Task: estimate the r2SCAN result for AsK2Mn2P (P4mm).
Answer: electron density-of-states effective mass 2.40 m₀, minimum directional electron effective mass 1.40 m₀, electron effective mass in the heaviest direction 2.03 m₀, vertical energy gap from the conduction band edge to the next band up 0.05 eV, density of states effective mass of holes m_dh 2.58 m₀ and hole effective mass in the lightest direction 0.52 m₀

Q: What does r2SCAN+U+rVV10 give for CrInO3 (R3c)?
A: The electron density-of-states effective mass is 0.25 m₀, the minimum interband spacing to the next-higher band over near-edge electron states is 0.46 eV, the minimum directional electron effective mass is 0.39 m₀, the electron effective mass in the heaviest direction is 0.42 m₀, the vertical energy gap from the conduction band edge to the next band up is 0.57 eV and the density of states effective mass of holes m_dh is 5.50 m₀.